Computed values

Task: estimate the PBEsol result for MgTe in F-43m (+2% uniaxial strain along [001], other dimensions held) (remark: without LO-TO splitting).
Answer: highest Γ-point phonon frequency 233 1/cm
As measured, unstrained MgTe (phase not stated) has a zone-centre TO phonon of 235 cm⁻¹ (300 K, Raman spectroscopy).

Task: estimate the PBEsol+D3 result for β-gallium(II) sulfide in P6_3/mmc (remark: without LO-TO splitting).
Answer: highest Γ-point phonon frequency 372 1/cm
Experiment gives it a highest zone-centre phonon of 359.9 cm⁻¹ (β, 298 K, A1g mode, Raman).